GLLB-SC predicts that BeHg$_{3}$S$_{4}$ [#215] has an electron effective mass of 0.13 m_e.

HSE06+D3 predicts that CaAt$_{2}$ [#164] ((0001) plane strained biaxially by +3%) has a lattice constant a of 4.727 Å, a lattice constant c of 7.199 Å, a density of 5.484 g/cm³, a mean distance to the nearest neighbour of 3.263 Å, a shortest distance from At to its first shell of neighbours of 3.263 Å and a longest distance from At to its first shell of neighbours of 3.263 Å.